We ran HSE06 on BaCa7Mn15BeP16 in P3m1 and found that its computed band gap is 1.14 eV.
We ran r2SCAN+U on NiScAlO4 in P4_122 and found that its shear elastic modulus is 96 GPa and its Young's modulus E is 249 GPa.
We ran r²SCAN on Sc3Nb2N4S2 in R-3m and found that its shear elastic modulus is 60 GPa and its Young's modulus E is 146 GPa.
We ran r²SCAN on Li2Zn3Sn2S8 in P-4 and found that its net magnetization is 0.00 μB per atom.